Computed values

crystal & symmetry & case & functional & remark & result \\
\hline
rhombohedral perovskite KNbO3 & - & +2% biaxial strain in (0001), no Poisson relaxation & LAK & - & strain energy E_s 8.662 meV/atom; mean in-plane stress (negative in compression) 5.323 GPa \\
Na3Li3TePo2 & Imm2 & - & TASK & doubtful & reciprocal of the direction-averaged inverse hole effective mass 0.721 mₑ \\
FrRbAg2Te2 & P-3m1 & - & PET-MAD-S 1.6 (machine-learned potential) & without LO-TO splitting & highest Γ-point phonon frequency 126 1/cm \\
LaPd2As2 & Fmmm & - & HSE & - & mean atomic volume 19.3 Å^3/atom \\